Simulation summary

Q: What does r2SCAN+rVV10 give for polar orthorhombic (Pca21) Hf0.5Zr0.5O2 with Ce on 6.25% of the cation sites (clamped to the polar phase's (111) plane at +1% biaxial strain, in its own lowest orientation, one quasi-random Hf15Zr15Ce2O64 cell)?
A: The mean Bader charge on Ce atoms is 2.41 e, the mean Bader charge on Hf atoms is 2.73 e, the mean Bader charge on Zr atoms is 2.69 e and the mean Bader charge on O atoms is -1.35 e.